Simulation summary

crystal; symmetry; system; functional; remark; result
MgZn2In2Se6; P1, No. 1; (100)-plane biaxial strain: -2%; MACE-MPA-0 (machine-learned potential); without LO-TO splitting; highest Γ-point phonon frequency 283 cm-1
TiCo2Pt; P4/mmm, No. 123; (001)-plane biaxial strain: -2.25%; mBEEF; doubtful; "electronic density of states near the Fermi level (within about 0.2 eV) 0.368 states/eV per atom; ⟨v_F⟩ 3.896 10⁵ m/s; electron spin polarization in an energy window around E_F -81.60 %; maximum atom-resolved spin moment 1.420 Bohr magnetons; strain energy per atom 17.03 meV per atom; ⟨σ_∥⟩ (tension positive) -9.629 GPa"
In3Ga4PAs6; Cm, No. 8; -; PET-OMat-S (machine-learned potential); -; formation energy per atom -0.28 eV per atom
Sc2GeSe; R-3m, No. 166; +3.38% shear deformation between [0001] and [1-100]; DFT-HSE06; -; calculated energy band gap 0.00 eV
Mn2InGa; P4/mmm, No. 123; -; HISS; -; atomic volume 18.6 A^3/atom
Sr4Sc4In3Ga; I4mm, No. 107; -2% [110] uniaxial strain; DFT-PBEsol; -; "electronic density of states near the Fermi level (within about 0.4 eV) 0.803 states/eV per atom; strain energy per atom 1.760 meV per atom; σ (uniaxial, tension positive) -0.774 GPa"
delafossite PdCoO2; R-3m, No. 166; (0001)-plane biaxial strain: +2.4%, cell clamped out of plane; DFT-HSE06; -; softest optical mode frequency at q = 0 (negative if unstable) 169.5 cm-1
MnGe4SSe4; R3m, No. 160; -; WC; not the ground state; maximum atom-resolved spin moment 4.317 Bohr magnetons
Hg3STeSe; Cc, No. 9; -; BEEF-vdW; -; "G_Hill 11.41 GPa; E_VRH 30.96 GPa; highest Gamma-point phonon wavenumber of the calculated cell 217.5 cm-1; ν_VRH 0.356; v_L (polycrystal) 2.671 km s⁻¹; transverse sound velocity v_t of the polycrystalline aggregate 1.262 km s⁻¹"
NbIr2Cu; I4/mmm, No. 139; -; DFT-PBEsol; -; elastic Debye temperature θ_D 370.2 K
Ti4AsInN2; P-6m2; on the lattice of Ti4AuInN2; DFT-PBEsol; -; electronic density of states near the Fermi level (within about 0.2 eV) 0.629 states/eV per atom
Ba2PbF6; Immm, No. 71; -; SevenNet-l3i5+D3(BJ) (machine-learned potential); -; softest optical mode frequency at q = 0 (negative if unstable) 16.31 cm-1